First-principles data

r2SCAN+rVV10 gives a (10-10) slab of Cu3Co2Ti3 in P-62m, #189 (11.2 Å thick) a surface energy of 2.97 J/m2.